Simulation summary

Task: estimate the r2SCAN result for the (111) surface of CuNiCr4Se8 in F-43m (ending in Ni over 3 Se).
Answer: workfunction 6.24 eV

Q: What does r2SCAN give for the (10-10) surface plane of hexagonal Fe<sub>3</sub>Sc<sub>2</sub>Si in P6<sub>3</sub>/mmc, #194 (Sc<sub>2</sub>Fe termination above 2 Fe)?
A: The workfunction is 3.69 eV.

Q: What does r2SCAN give for the (100) surface of Ca5Ag4Zn in P4/mmm (ending in 3 Ag (out of Ag4Zn) over 5 Ca)?
A: The workfunction is 3.62 eV.

Q: What does r2SCAN give for the (001) surface plane of monoclinic PdMgSi in P2<sub>1</sub>/c, #14 (Mg termination above Si)?
A: The workfunction is 3.78 eV.